Simulation summary

## LaCu4Ga (Cmmm), species: N2, start: crystal
r²SCAN results
N2 uptake by weight in the first reaction step: 0.9 %